Computed values

compound & space group & case & method & remark & result & measured \\
\hline
Pb2TeI2 & #166 & - & optB88-vdW & - & lowest optical phonon frequency at Γ (imaginary shown as negative) 37.43 1/cm & - \\
Ba2SiAl & R3m & - & HISS & - & lowest optical phonon frequency at Γ (imaginary shown as negative) -69.30 1/cm & - \\
lithium niobate-type magnesium titanium trioxide & - & -1.5% strain applied along the [0001] axis & PBEsol & - & lowest optical phonon frequency at Γ (imaginary shown as negative) 242.8 1/cm; average κ_L at room temperature 12.02 W/m-K; lattice thermal conductivity κ_⊥ (normal to c) at room temperature 12.22 W/m-K; lattice thermal conductivity in the c direction at room temperature 11.62 W/m-K; average lattice thermal conductivity of the isotopically pure crystal at room temperature 12.15 W/m-K & unstrained MgTiO3 (R-3): thermal conductivity = 7.53 W/(m K) (commercial dielectric ceramic grade), thermal conductivity = 6.7 W/(m K) (ceramic, 298 K, 1.7% porosity) \\
RbCdLaF6 & #149 & - & PBEsol & - & lowest optical phonon frequency at Γ (imaginary shown as negative) 34.35 1/cm; relative permittivity ε_r (electronic contribution, averaged over directions) 2.109; zero-frequency electronic refractive index (directional average) 1.452; birefringence (n_e − n_o) -0.084 & - \\
ordered Ba0.5Sr0.5F & #166 & +3% equibiaxial strain in (0001), other strain components zero & PBEsol & - & lowest optical phonon frequency at Γ (imaginary shown as negative) 69.09 1/cm & - \\
Zr8Co2NiPt & #89 & - & EAM (force field) & - & lowest optical phonon frequency at Γ (imaginary shown as negative) 75.62 1/cm & - \\
Ta3WCo2 & #42 & - & MACE-MPA-0 (machine-learned potential) & - & lowest optical phonon frequency at Γ (imaginary shown as negative) 85.72 1/cm & - \\
CaMn2P2 & #164 & +0.75% strain applied along the [0001] axis & HSE06 & doubtful & lowest optical phonon frequency at Γ (imaginary shown as negative) 124.1 1/cm & - \\
Rb3ClI2 & P-3m1 & - & PBEsol & - & lowest optical phonon frequency at Γ (imaginary shown as negative) 39.39 1/cm; relative permittivity ε_r (electronic contribution, averaged over directions) 2.753; zero-frequency electronic refractive index (directional average) 1.659; birefringence (n_e − n_o) -0.007 & - \\
CsRb3K2As2 & P3m1 & - & r²SCAN & - & lowest optical phonon frequency at Γ (imaginary shown as negative) 37.57 1/cm & - \\
HgSc2Se4 & #111 & - & B1WC & - & lowest optical phonon frequency at Γ (imaginary shown as negative) 25.28 1/cm & - \\
Cu2Sn2As3Sb & C2 & - & r²SCAN & - & lowest optical phonon frequency at Γ (imaginary shown as negative) 62.22 1/cm & - \\
ordered Cd0.5Mg0.5Se & #123 & constrained to the CdMgS2 lattice & r²SCAN & - & lowest optical phonon frequency at Γ (imaginary shown as negative) 51.57 1/cm & - \\
Ti2CoAl3 & R-3m & on the lattice of Ti2AgAl3 & r²SCAN & - & lowest optical phonon frequency at Γ (imaginary shown as negative) 93.75 1/cm & - \\
K2NaTa3O9 & P-3m1 & - & PBEsol & doubtful: two programs disagree under PBEsol & lowest optical phonon frequency at Γ (imaginary shown as negative) 28.07 1/cm & - \\
AgIn3Sb2Te2 & #115 & +3% equibiaxial strain in (001), other strain components zero & GAM & - & lowest optical phonon frequency at Γ (imaginary shown as negative) 30.03 1/cm & - \\
boron monosulfide & #42 & - & PBEsol+D3(BJ) & - & lowest optical phonon frequency at Γ (imaginary shown as negative) 190.7 1/cm & - \\
Nb2VRh & #123 & - & PBEsol & - & lowest optical phonon frequency at Γ (imaginary shown as negative) 124.9 1/cm & - \\
calcium iron arsenide & #164 & - & HSE06 & not the ground state; doubtful & lowest optical phonon frequency at Γ (imaginary shown as negative) -324.0 1/cm & - \\
Mo2N & R-3m & at 2 GPa & HSE06 & - & lowest optical phonon frequency at Γ (imaginary shown as negative) 134.7 1/cm & - \\
TiRh7 & #225 & - & PBEsol & - & lowest optical phonon frequency at Γ (imaginary shown as negative) 123.0 1/cm; electron-phonon coupling parameter 0.342; mean free path l_e of conduction electrons at room temperature 7.897 nm & - \\
TiTaPtAl3 & #38 & - & PBEsol & - & lowest optical phonon frequency at Γ (imaginary shown as negative) 83.30 1/cm; electron-phonon coupling parameter 0.287; mean free path l_e of conduction electrons at room temperature 8.403 nm & - \\
LiAgCu & #44 & - & PBEsol & - & lowest optical phonon frequency at Γ (imaginary shown as negative) 107.5 1/cm; electron-phonon coupling parameter 0.213; mean free path l_e of conduction electrons at room temperature 22.78 nm & - \\
W3MoS5Se3 & #156 & [11-20] axis strained by +1.6%, remaining dimensions unchanged & r²SCAN+D3(BJ) & - & lowest optical phonon frequency at Γ (imaginary shown as negative) 15.87 1/cm & - \\